Computed values

At the TASK level, Ga replacing Al near the interface of an amorphous Al2O3 layer on amorphous InGa3Zn2O8 (layer: amorphous InGa3Zn2O8, distance from interface 1: 0.2 Å, bonded atoms: 5 O) (remark: one site in one model; shallow levels aren't counted) shows a stable charge state q for any EF in the a-InGa3Zn2O8 gap of 0.00 e.